First-principles data

Compound, Symmetry, Method, Ti 3d electron count per atom (filled states), Occupied Ti 3d band center relative to the Fermi level [eV], V 3d electron count per atom (filled states), Occupied V 3d band center relative to the Fermi level [eV], N 2p electron count per atom (filled states), Occupied N 2p band center relative to the Fermi level [eV]
titanium vanadium nitride Ti4VN5, C2/m, r²SCAN, 2.4, -4.24, 3.5, -2.92, 4.2, -5.54